Computed values

According to ωB97M(2)//PBE0-D3(BJ), the gas-phase reaction Ir(EtCp)(C2H4)2 → Ir(C2H4)2 + EtCp (remark: not checked against measurements; far from the other functionals) has a bond dissociation enthalpy at 298 K of 400.7 kJ/mol. According to ωB97M-V//PBE0-D3(BJ), the gas-phase reaction SnF4(py) → SnF4 + pyridine (py: pyridine) (remark: not checked against measurements) has a bond dissociation enthalpy at 298 K of 124.5 kJ/mol, a Gibbs energy of reaction at 298 K and 1 bar of 79 kJ/mol, a Gibbs energy of reaction at 500 K and 1 bar of 46 kJ/mol and a Gibbs energy of reaction at 700 K and 1 bar of 14 kJ/mol. At the PBE0-D3(BJ) level, the gas-phase reaction CrI2 → CrI + I shows a bond dissociation enthalpy at 298 K of 231.2 kJ/mol and a reaction entropy at 298 K and 1 bar of 109 J/(mol K). At the r²SCAN-D4//PBE0-D3(BJ) level, the gas-phase reaction ReMe(CO)5 → Re(CO)5 + Me shows a bond dissociation enthalpy at 298 K of 206.6 kJ/mol. At the CCSD(T)//PBE0-D3(BJ) level, the gas-phase reaction Ru(PF3)4 → Ru(PF3)3 + PF3 (remark: a ground state's spin is unsure) shows a bond dissociation enthalpy at 298 K of 180.4 kJ/mol. According to ωB97M(2)//PBE0-D3(BJ), the gas-phase reaction ZnH(tBu) → ZnH + tBu (remark: the same calculation in ωB97M-V missed its lab check) has a bond dissociation enthalpy at 298 K of 259.0 kJ/mol. According to ωB97M(2)//PBE0-D3(BJ), the gas-phase reaction Ru(triaz)3 → Ru(triaz)2 + triaz (triaz: 1,3-diisopropyltriazenido) (remark: not checked against measurements) has a bond dissociation enthalpy at 298 K of 339.8 kJ/mol. At the ωB97M(2)//PBE0-D3(BJ) level, the gas-phase reaction Co(dmap)2 → Co(dmap) + dmap (dmap: 1-dimethylamino-2-propoxo) (remark: not checked against measurements; far from the other functionals) shows a bond dissociation enthalpy at 298 K of 516.7 kJ/mol. At the ωB97M(2)//PBE0-D3(BJ) level, the gas-phase reaction MoCpMe(CO)3 → MoCpMe(CO)2 + CO (remark: this method missed its lab check) shows a bond dissociation enthalpy at 298 K of 154.7 kJ/mol. At the ωB97M-V//PBE0-D3(BJ) level, the gas-phase reaction CuCp(C2H4) → CuCp + C2H4 (remark: this method missed its lab check; unsure, as CCSD(T) disagrees) shows a bond dissociation enthalpy at 298 K of 159.8 kJ/mol, a Gibbs energy of reaction at 298 K and 1 bar of 120 kJ/mol, a Gibbs energy of reaction at 500 K and 1 bar of 91 kJ/mol and a Gibbs energy of reaction at 700 K and 1 bar of 63 kJ/mol. According to CCSD(T)//PBE0-D3(BJ), the gas-phase reaction SiMe3(NEt2) → SiMe3 + NEt2 (remark: not checked against measurements) has a bond dissociation enthalpy at 298 K of 396.8 kJ/mol. According to PBE0-D3(BJ), the gas-phase reaction LaCl2I → LaCl2 + I (remark: not checked against measurements) has a bond dissociation enthalpy at 298 K of 373.6 kJ/mol and a reaction entropy at 298 K and 1 bar of 118 J/(mol K). According to PBE0-D3(BJ), the gas-phase reaction Al(iPrCp)3 → Al(iPrCp)2 + iPrCp (remark: not checked against measurements) has a bond dissociation enthalpy at 298 K of 263.4 kJ/mol and a reaction entropy at 298 K and 1 bar of 226 J/(mol K). According to ωB97M-V//PBE0-D3(BJ), the gas-phase reaction RuF4 → RuF3 + F (remark: not checked against measurements) has a bond dissociation enthalpy at 298 K of 323.5 kJ/mol, a Gibbs energy of reaction at 298 K and 1 bar of 282 kJ/mol, a Gibbs energy of reaction at 500 K and 1 bar of 252 kJ/mol and a Gibbs energy of reaction at 700 K and 1 bar of 223 kJ/mol. According to ωB97M(2)//PBE0-D3(BJ), the gas-phase reaction AlMe2(nBu) → AlMe2 + nBu (remark: not checked against measurements) has a bond dissociation enthalpy at 298 K of 335.1 kJ/mol. At the CCSD(T)//PBE0-D3(BJ) level, the gas-phase reaction SnI3 → SnI2 + I shows a bond dissociation enthalpy at 298 K of 91.0 kJ/mol.